DFT results

With r²SCAN, we obtain for heavily doped BP (F-43m) with 1.56% substitution of B by Si ([Si] = 6.7×10²⁰ cm⁻³) (neutral dopants arranged periodically, cell fixed to the undoped r2SCAN cell) (remark: not checked against measurements) a Δ_SOC(EF − EC) for the undoped host with rigid bands at the same electron concentration n of 0.000 eV.

With r²SCAN, we obtain for MgZnO2 (Pmc21) with Ce on 3.12% of the Mg sites (6.6×10²⁰ cm⁻³) (ordered alloy, periodic array of neutral dopants, at the undoped r2SCAN lattice) (remark: not checked against measurements) a Δ_SOC(EF − EC) for the undoped host with rigid bands at the same electron concentration n of 0.000 eV.

With r²SCAN, we obtain for heavily doped AlSb (F-43m) with 1.56% substitution of Al by Mg ([Mg] = 2.7×10²⁰ cm⁻³) (neutral dopant superlattice, r2SCAN+rVV10 cell parameters of the undoped host) (remark: not checked against measurements) a change in Fermi level penetration into the valence band caused by the spin–orbit interaction (undoped host, rigid-band model, matched hole concentration) of 0.101 eV.

Calculations on heavily doped ZnSe (F-43m) with 1.56% substitution of Se by Br ([Br] = 3.4×10²⁰ cm⁻³) (neutral dopants arranged periodically, cell fixed to the undoped r2SCAN cell) with r²SCAN (remark: not checked against measurements) yield a Δ_SOC(EF − EC) for the undoped host with rigid bands at the same electron concentration n of 0.003 eV.

With r²SCAN, we obtain for wz-CdS (P6_3mc) with 2.78% Al substitution on the Cd sublattice, 5.5×10²⁰ cm⁻³ (neutral dopant superlattice, r2SCAN+rVV10 cell parameters of the undoped host) (remark: not checked against measurements) a Δ_SOC(EF − EC) for the undoped host with rigid bands at the same electron concentration n of 0.000 eV.

With r²SCAN, we obtain for wz-CdS (P6_3mc) with 2.78% I substitution on the S sublattice, 5.5×10²⁰ cm⁻³ (neutral dopant superlattice, r2SCAN+rVV10 cell parameters of the undoped host) (remark: not checked against measurements) a Δ_SOC(EF − EC) for the undoped host with rigid bands at the same electron concentration n of 0.000 eV.

With r²SCAN, we obtain for Si3Ge in the P-4m2 structure with 4.17% Tl occupancy of the Si sublattice (1.5×10²¹ cm⁻³) (ordered alloy, neutral dopant supercell, mm2 site bonded to 2 Si and 2 Ge, cell not relaxed after doping (undoped r2SCAN lattice)) (remark: not checked against measurements; another form is close in energy, and other methods may prefer it) a change in Fermi level penetration into the valence band caused by the spin–orbit interaction (undoped host, rigid-band model, matched hole concentration) of 0.037 eV.